Calculated properties

S_Si at the Σ11 (113)[11̄0] symmetric tilt grain boundary in CaF2-type CoSi₂ (solute swapped for a Si atom 0.9 Å from the plane of the boundary, one per 0.94 nm² of boundary area) was studied in r2SCAN (remark: not checked against measurements), where its solute binding energy relative to a substitutional site in bulk CoSi₂, negative if bound equals -0.35 eV.
arsenic substituted for silicon at the coincidence interface between silicon-terminated CoSi₂(111) and tantalum-terminated WC-structured TaN(0001) (solute on the most compressed Si site, one per 0.86 nm², 7:12 cell match, 10.9° rotation, TaN strain -2.2% and -2.2%) was studied in r2SCAN (remark: not checked against measurements; an idealized interface, with no sites tried inside the TaN), where its solute binding energy relative to a substitutional site in bulk CoSi₂, negative if bound equals 0.18 eV.
Within RPBE, Al incorporated on the Si sublattice where Si-terminated CoSi₂(111) meets β-Si₃N₄(0001) in a coincidence lattice (area per solute 0.49 nm², supercell with 4:1 surface cells, rotation angle 0°, in-plane strains in Si₃N₄ of -1.2% and -1.2%) (remark: not checked against measurements; an idealized interface, with no sites tried inside the Si3N4) is found to have a segregation energy at the most stable site, relative to a substitutional site in bulk CoSi₂ (negative = favorable segregation) of -0.24 eV.